When argon diffusing interstitially in anatase TiO₂ (#141) (path: the lowest for long-range travel, charge 0) is calculated with DFT (r2SCAN) (remark: a rival form or path lies close; not checked against measurements), the ΔP_min, lowest principal value of the transition-state elastic dipole tensor less the orientational average of the ground-state one (P > 0 for expansion) is -6.6 eV, the middle eigenvalue of ΔP = P_saddle − ⟨P_ground state⟩, with ⟨ ⟩ the average over orientations (positive for lattice expansion) is 8.7 eV and the largest eigenvalue of ΔP_ij = P_ij(saddle) − ⟨P_ij(ground state)⟩ averaged over orientations (positive for lattice expansion) is 17.2 eV.
When gallium diffusing interstitially in zircon-type ZrSiO₄ (path: the lowest for long-range travel along one line, charge +3) is calculated with DFT (PBEsol) (remark: not checked against measurements), the ΔP_min, lowest principal value of the transition-state elastic dipole tensor less the orientational average of the ground-state one (P > 0 for expansion) is -0.1 eV, the middle eigenvalue of ΔP = P_saddle − ⟨P_ground state⟩, with ⟨ ⟩ the average over orientations (positive for lattice expansion) is 2.5 eV and the largest eigenvalue of ΔP_ij = P_ij(saddle) − ⟨P_ij(ground state)⟩ averaged over orientations (positive for lattice expansion) is 3.3 eV.